[HSE] HgAl₂S₄ (I4̄, no. 82), neutral antisite Hg on the S sublattice, vs. pure elements, 35 atoms/cell (remark: doubtful: it includes the strain energy of another functional's geometry): energy of formation = 4.02 eV